First-principles data

| formula | space group | case | method | theoretical minimum direct energy gap [eV] |
|---|---|---|---|---|
| C10H12N2O8S2 | P-1, no. 2 | at 0.5 GPa | HSE06+D3(BJ) | 5.184 |